Simulation summary

We ran PBEsol on HSE06 geometries on Os on Hf's site in monoclinic HfO2 [P21/c] (charge +2, spin 1, about C1 symmetry, nucleus: O with 1 Os at 2.09 Å, 3 Hf at 2.22 to 2.30 Å and 2 O at 2.38 to 2.39 Å, 2.09 Å from the atom with the most spin) and found that its a_iso(¹⁷O) is 0.33 MHz, its axial component of the ¹⁷O hyperfine tensor, (A∥ − A_iso)/2 is 2.31 MHz, its ¹⁷O quadrupole coupling constant is -5.81 MHz and its ∫(ρ↑ − ρ↓) dV over the atom's Voronoi cell is 0.019 electrons.
We ran DD-PBE0 on HSE06 geometries on substitutional yttrium on the zirconium site adjacent to substitutional yttrium on the zirconium site in monoclinic zirconium oxide (charge -1, spin 1/2, about C1 symmetry, nucleus: O with 3 Zr at 2.06 to 2.17 Å, 2.69 Å from the atom with the most spin) (remark: this charge is never the stable one) and found that its a_iso(¹⁷O) is -13.3 MHz, its axial component of the ¹⁷O hyperfine tensor, (A∥ − A_iso)/2 is -13.9 MHz, its ¹⁷O quadrupole coupling constant is -1.63 MHz and its ∫(ρ↑ − ρ↓) dV over the atom's Voronoi cell is 0.082 electrons.
We ran r²SCAN on HSE06 geometries on substitutional calcium on the aluminum site adjacent to substitutional zirconium on the aluminum site in alpha-aluminium oxide (charge -1, spin 1/2, about C3 symmetry, nucleus: O with 4 Al at 1.86 to 1.98 Å, 3.42 Å from the atom with the most spin, mean of 3 alike) (remark: in a test radical the isotropic part was over 25% off the all-electron value) and found that its a_iso(¹⁷O) is -5.72 MHz and its axial component of the ¹⁷O hyperfine tensor, (A∥ − A_iso)/2 is -0.90 MHz.